Computed values

We ran GGA-PBEsol on a (010)-oriented marcasite-type CrSb2 surface (10.1 Å film) and found that its net magnetic moment is 1.04 μB/atom.
When a (001)-oriented CoNi surface (Pmmn) (12.8 Å film) is calculated with GGA-PBEsol, the net magnetic moment is 1.25 μB/atom.
When ZnCdNi4O8 (F-43m) is calculated with WC, the net magnetic moment is 0.28 μB/atom.
We ran GGA-PBEsol on a (0001)-oriented hexagonal close-packed Ni surface (6.1 Å film) (remark: doubtful) and found that its net magnetic moment is 0.67 μB/atom.
When the (111) surface of Co3Pt (Pm-3m) (6.2 Å film) is calculated with GGA-PBEsol, the net magnetic moment is 1.45 μB/atom.
When alpha-Co (P63/mmc) is calculated with GGA-PBE, the net magnetic moment is 1.61 μB/atom. As measured, it has a saturation moment per atom of 1.7 μB (bulk).
We ran GGA-PBEsol on the (10-10) surface of PdNi (R-3m) (4.6 Å film) and found that its net magnetic moment is 0.58 μB/atom.
We ran WC on the (001) surface of Fe2Si (I4/mmm) (13.2 Å film) and found that its net magnetic moment is 0.93 μB/atom.
We ran vdW-DF-cx on CoAl (R-3m) and found that its net magnetic moment is 0.30 μB/atom.
When a two-dimensional (2D) nanosheet of CoMoS2Se2 (Cm) (1 layer) is calculated with r2SCAN+rVV10, the net magnetic moment is 0.17 μB/atom.
When HfMo2TiO8 (Pmmm) is calculated with MS2, the net magnetic moment is 0.33 μB/atom.
When a sheet of CrBr3 (R-3) (1 layer) is calculated with GGA-PBE, the net magnetic moment is 0.75 μB/atom.
When a (110)-oriented Fe2CoNi surface (P4/mmm) (5.1 Å film) is calculated with DFT-LDA, the net magnetic moment is 1.74 μB/atom.
When Fe2CoPt (Cmcm) is calculated with WC, the net magnetic moment is 1.87 μB/atom.
When CoNiAg2Cu4 (P4/nmm) is calculated with GGA-PBEsol, the net magnetic moment is 0.17 μB/atom.
We ran DFT-LDA on a (110)-oriented Mn3Al surface (Fm-3m) (4.0 Å film) (remark: not the ground state; doubtful: the cells may be in different spin or electronic states, so their differences needn't come from the stated change) and found that its net magnetic moment is 0.71 μB/atom.
When a slab cut parallel to the (11-20) plane of MgZnO2 (about 8 Å thick ({110} on the underlying cubic axes), with Cu for the outermost Zn) is calculated with GGA-PBEsol, the net magnetic moment is 0.10 μB/atom.
When VNbS4 (Pm) is calculated with PBE+D3(BJ), the net magnetic moment is 0.23 μB/atom.
When the (101) surface of ThCr2Si2-type SrCo2P2 (I4/mmm) (3.5 Å film) is calculated with GGA-PBEsol, the net magnetic moment is 0.33 μB/atom.
When W2Re2S4Te3Se (Pm) is calculated with r2SCAN+rVV10, the net magnetic moment is 0.04 μB/atom.
We ran GGA-PBE on a slab cut parallel to the (110) plane of CoSi (about 10 Å thick) and found that its net magnetic moment is 0.20 μB/atom.
We ran revPBE on a (110)-oriented CoCu2 surface (I4/mmm) (5.2 Å film) and found that its net magnetic moment is 0.59 μB/atom.
When a (100)-oriented MnFe6 surface (C2/m) (13.3 Å film) is calculated with GGA-PBE, the net magnetic moment is 2.15 μB/atom.
We ran GGA-PBEsol on a slab cut parallel to the (001) plane of Mn2Fe3 (about 13 Å thick ({310} on the underlying cubic axes), with Pd for the outermost Mn) and found that its net magnetic moment is 1.67 μB/atom.
We ran DFT-LDA on a slab cut parallel to the (110) plane of Au5Ag (about 8 Å thick ({210} on the underlying cubic axes), with Ni for the outermost Au) and found that its net magnetic moment is 0.10 μB/atom.
We ran GGA-PBEsol on TiCrN2 (P4/mmm) and found that its net magnetic moment is 0.59 μB/atom.
When the (100) surface of MnFe5 (C2/m) (13.6 Å film) is calculated with GGA-PBEsol, the net magnetic moment is 1.95 μB/atom.
When a (100)-oriented perovskite CaRuO3 surface (11.1 Å film) is calculated with HSE06+D3(BJ), the net magnetic moment is 0.40 μB/atom.
When a (001)-oriented FeB surface (Cmcm) (4.4 Å film) is calculated with DFT-LDA, the net magnetic moment is 0.72 μB/atom.
When Fe3CoPdNi (Amm2) is calculated with BLYP, the net magnetic moment is 1.68 μB/atom.
When Sr3Zr2RuO9 (P-3m1) is calculated with GGA-PBE, the net magnetic moment is 0.13 μB/atom.
We ran LDA (VWN) on a (111)-oriented L12-ordered Fe3Pt surface (4.2 Å film) and found that its net magnetic moment is 2.17 μB/atom.